First-principles data

Calculations on MgNiAl2O6 (R-3) with r2SCAN yield a net moment of 0.00 μB/atom.
Calculations on KScO2 (I-42d) with HSE06 yield a calculated least direct gap of 5.28 eV.
Calculations on ZnGa2TiO6 (I2_12_12_1) with r2SCAN yield an energy of formation of -2.36 eV/atom.
Calculations on Nb5Co4Ge (P4/mmm) with r2SCAN yield a largest atomic moment of 1.81 μB, a magnetisation of 0.00 T, a size of the spin polarisation at Fermi level of 0.00 % and a lead of parallel spins over the best other order of -10 meV per magnetic atom.
With LDA, we obtain for Ni2Be3B (P63/mmc) (compare: mixture) a calculated band gap in LDA of 0.00 eV.
With r2SCAN, we obtain for the (210) surface of NbFeGe (Pnma) a work function of 4.57 eV.
With r2SCAN, we obtain for Be4Mo2CN4 (R3m) an energy of formation of -0.81 eV/atom.
Calculations on the (001) surface of Li8MnCr(PO4)2P2 (P-4) with r2SCAN yield a surface energy of 0.89 J/m2.
With r2SCAN+U, we obtain for Ti3SiO6 (P1) a density of 4.11 g/cm³ and an energy above competing phases of 31 meV/atom.
With r2SCAN, we obtain for ZrNbO4 (C2/m) a shear modulus of 94 GPa and a Young's modulus of 240 GPa.
With r2SCAN, we obtain for a MnFeSi2(001) slab (P2_1) a surface energy of 1.89 J/m2.
Calculations on GeWTe3 (P-1) with r2SCAN+rVV10 yield a volume of 27.7 Å³/atom.
Calculations on MnFeSc2O6 (P2_1/m) with r2SCAN+U yield a density of 4.44 g/cm³ and an energy above competing phases of 15 meV/atom.
With r2SCAN, we obtain for MgBe2H6 (P2_1/c) an energy of formation of -0.14 eV/atom.
Calculations on Co2Be2Al (P4/mmm) with r2SCAN yield a density of 5.68 g/cm³, an energy above competing phases of 39 meV/atom, a cohesive energy of 4.44 eV/atom and a states at Fermi level of 0.24 per eV per atom.
Calculations on beta-BaCu2S2 with r2SCAN+rVV10 yield an energy of formation of -1.14 eV/atom.